Computed values

## Ti4VCo2B12 (space group Immm)
DFT-r2SCAN results
atomic volume: 8 Å³ per atom

## LaMnHfO5 (space group Pnma)
r2SCAN+U results
formation enthalpy: -3.2 eV atom⁻¹

## PBr5 (space group F-43m)
DFT-r2SCAN results
theoretical bandgap energy: 2.1 eV

## MgFe10V6O24(001) surface (space group C2/m)
DFT-r2SCAN results
work function φ: 4.7 eV

## Sr3RuSb3 (space group P3m1)
DFT-r2SCAN results
formation enthalpy: -0.9 eV atom⁻¹

## Ir2Au3 (space group P-3m1)
DFT-r2SCAN results
formation enthalpy: 0.0 eV atom⁻¹

## TiCrSn4 (space group P6_222)
DFT-r2SCAN results
modulus of elasticity in shear: 39 GPa
elastic modulus: 99 GPa

## Cd4AlPTe4 (space group P2_1)
r2SCAN+rVV10 results
formation enthalpy: -0.5 eV atom⁻¹

## V2MoS6 (space group P6_3/mcm)
r2SCAN+rVV10 results
formation enthalpy: -1.0 eV atom⁻¹

## Be2AlF7 (space group R-3)
DFT-r2SCAN results
bulk elastic modulus: 29 GPa

## YFe3Si2 (space group P6/mmm)
DFT-r2SCAN results
formation enthalpy: -0.5 eV atom⁻¹

## MnAl2O5 (space group C2/c)
DFT-HSE06 results
atomic volume: 9 Å³ per atom

## ordered In0.75Al0.25Bi (space group P-42m)
r2SCAN+rVV10 results
net magnetization: 0.0 μB per atom

## cesium telluride (Cs2Te) (space group Fm-3m), (331) surface plane
r2SCAN+rVV10 results
surface energy: 0.2 J m-2

## Bi2Mg9Te6(001) surface (space group C2)
r2SCAN+rVV10 results
surface energy: 0.3 J m-2

## Ru2IrO7 (space group Pnma)
r2SCAN+rVV10 results
ρ: 7.99 g cm⁻³
energy relative to competing phases: 12 meV per atom
cohesive energy of the solid: 5.14 eV atom⁻¹
total density of states (TDOS) at E_F: 0.23 per eV per atom